Simulation summary

With PW91, we obtain for Sc2InGaO6 [R3] (R3 order with 75% unlike pairs) (remark: doubtful: it includes the strain energy of another functional's geometry) an energy per atom referenced to the R3-ordered phase with 100% unlike pairs of -5.272 meV/atom.